Simulation summary

Formula	Theory	Remark	log10 of the upper-bound first-order rate constant (s⁻¹) in the high-pressure limit at 200 °C	log10 of the upper-bound first-order rate constant (s⁻¹) in the high-pressure limit at 300 °C	log10 of the upper-bound first-order rate constant (s⁻¹) in the high-pressure limit at 400 °C
gas-phase reaction GeMe3Et → GeMe2Et + Me	a collision-limit estimate on ωB97M-V//PBE0-D3(BJ)	not checked against measurements	-18.4	-11.9	-7.4
gas-phase reaction ZnBr → Zn + Br	a collision-limit estimate on r2SCAN-D4//PBE0-D3(BJ)	not checked against measurements	-6.4	-2.8	-0.3
gas-phase reaction ReCp(CO)2(PH3) → ReCp(CO)2 + PH3	a collision-limit estimate on PBE0-D3(BJ)	not checked against measurements	-8.8	-4.1	-0.9
the gas-phase reaction Nb(SiMe3)Cl4 → NbCl4 + SiMe3	a collision-limit estimate on CCSD(T)//PBE0-D3(BJ)	not checked against measurements	0.7	3.9	6.1
the gas-phase reaction Al(NMe2)2 → Al(NMe2) + NMe2	a collision-limit estimate on ωB97M-V//PBE0-D3(BJ)	not checked against measurements	-0.8	2.6	5.0
gas-phase reaction ZnCl(OiPr) → Zn(OiPr) + Cl	a collision-limit estimate on PBE0-D3(BJ)	not checked against measurements	-30.8	-22.5	-16.6
gas-phase reaction ScCp2H → ScCp2 + H	a collision-limit estimate on ωB97M-V//PBE0-D3(BJ)	not checked against measurements	-14.4	-9.0	-5.2
gas-phase reaction GeMe3(O2CH) → GeMe3 + O2CH	a collision-limit estimate on ωB97M(2)//PBE0-D3(BJ)	not checked against measurements	-30.5	-21.8	-15.8